Computed values

With ωB97X-D3(BJ), we obtain for the transition state of the gas-phase ligand exchange V(N(CH3)2)4 + Si2H6 → VH(N(CH3)2)3 + CH3N(CH3)SiH2SiH3 (on the S = 1/2 spin surface) a breaking V–N bond length of 2.05 Å, a V-N Mayer bond order (breaking bond) of 0.51, a breaking Si–H bond length of 1.60 Å, a Si-H Mayer bond order (breaking bond) of 0.57, a V-H distance (forming bond) of 1.89 Å and a V–H Mayer bond order (forming bond) of 0.33.